crystal  space group  case  functional  result
CdHgO2  P4/mmm  +3% biaxial strain in the (001) plane, other dimensions held  PET-OMat-S (machine-learned potential)  elastic strain energy 17.47 meV/atom; mean in-plane normal stress in the tension-positive convention 5.777 GPa
Bi2Te2S  -  two-dimensional crystal, biaxially strained in plane by +4%  PBE+D4  elastic strain energy 23.32 meV/atom; mean normal membrane stress (tension positive) 2.825 N/m
NaLaZr2O6  Imm2  +2% uniaxial strain along [010], other dimensions held  PET-MAD-S 1.6 (machine-learned potential)  elastic strain energy 4.404 meV/atom; tension-positive uniaxial stress 5.083 GPa
defect chalcopyrite cadmium indium telluride  -  uniaxial strain ε = -0.8% along [001]  SevenNet-l3i5 (machine-learned potential)  elastic strain energy 0.137 meV/atom; tension-positive uniaxial stress -0.142 GPa
Ba5Bi3  P63/mcm  +2% uniaxial strain along [1-100]  PET-OMat-S (machine-learned potential)  elastic strain energy 2.278 meV/atom; tension-positive uniaxial stress 0.780 GPa
rhombohedral AlInZn3O6  R3m  uniaxial strain ε = +2% along [0001]  PET-MAD-S 1.6 (machine-learned potential)  elastic strain energy 2.978 meV/atom; tension-positive uniaxial stress 4.198 GPa
orthorhombic ordered Si1.5Ge0.5C  Pmm2  -0.8% isotropic strain within the (010) plane  PET-OMat-S (machine-learned potential)  elastic strain energy 0.127 meV/atom; mean in-plane normal stress in the tension-positive convention 0.308 GPa
rhombohedral AlIn4P3As2  R3m  -1.6% isotropic strain within the (0001) plane  PBE  elastic strain energy 5.590 meV/atom; mean in-plane normal stress in the tension-positive convention -2.147 GPa
hexagonal Co3GdB2  P6/mmm  uniaxial strain ε = -1.5% along [0001]  SevenNet-l3i5 (machine-learned potential)  elastic strain energy 0.863 meV/atom; tension-positive uniaxial stress -1.639 GPa
orthorhombic Mo3W4  Fmm2  -1% isotropic strain within the (001) plane  EAM (force field)  elastic strain energy 5.274 meV/atom; mean in-plane normal stress in the tension-positive convention -5.444 GPa
thortveitite (scandium disilicate)  C2/m  +2% isotropic strain within the (001) plane  PET-MAD-S 1.6 (machine-learned potential)  elastic strain energy 6.645 meV/atom; mean in-plane normal stress in the tension-positive convention 4.557 GPa
orthorhombic lead metastannate  Amm2  +0.75% isotropic strain within the (010) plane  PBEsol  elastic strain energy 0.967 meV/atom; mean in-plane normal stress in the tension-positive convention 1.781 GPa
W3Mo2Si10  Fmmm  +2.4% shear strain between [100] and [001]  CHGNet 0.3.0 (machine-learned potential)  elastic strain energy 0.230 meV/atom; shear stress 0.249 GPa
trigonal Ni9Fe2Mn  P-3m1  -1.5% isotropic strain within the (0001) plane  SevenNet-0 (machine-learned potential)  elastic strain energy 4.759 meV/atom; mean in-plane normal stress in the tension-positive convention -4.798 GPa
tetragonal Cu2CN2  I4/mmm  -2.25% isotropic strain within the (100) plane  MACE-MPA-0 (machine-learned potential)  elastic strain energy -16.82 meV/atom; mean in-plane normal stress in the tension-positive convention -0.323 GPa
Bi4PO4I  C2/m  -1% biaxial strain in the (010) plane  PBEsol  elastic strain energy 1.412 meV/atom; mean in-plane normal stress in the tension-positive convention -1.098 GPa